Computed values

A two-dimensional crystal of ILiO4 [I4_1/a, tetragonal] (2 layers) was studied in HSE06@PBE, where its electron affinity equals 5.65 eV.